Simulation summary

Task: estimate the LAK on r²SCAN geometries result for an O atom (bonded to 1 In, 1 Ga and 1 Zn; 2.55 Å from the defect) at an O vacancy holding one H (charge -1; as H on metal; the missing O was bonded to 1 Ga and 2 Zn; nearest metals Zn at 1.9 Å, Ga at 2.0 Å, Zn at 2.1 Å, Ga at 2.6 Å and Zn at 2.9 Å) in amorphous InGaZnO<sub>4</sub> (remark: such values missed their lab check; a learned potential made the glass; metals trap two of the electrons, and in HSE06 such forms are almost never as stable as charge +1; includes a lasting rearrangement of the glass).
Answer: NQCC C_Q for ¹⁷O 4.33 MHz

Q: What does DFT (r2SCAN) give for GaN (wurtzite), Zn content 16.7% and Hf content 16.7% of cation sites ((0001)-oriented film at 0% biaxial strain, single Ga<sub>32</sub>Zn<sub>8</sub>Hf<sub>8</sub>N<sub>48</sub> special quasirandom structure, monodomain) (remark: not checked against measurements)?
A: The e<sub>33</sub> is 1.47 C/m2, the e<sub>31</sub> is -0.48 C/m2, the e<sub>15</sub> is -0.25 C/m2 and the effective piezoelectric stress coefficient e<sub>31</sub>,f of a clamped film is -1.08 C/m2.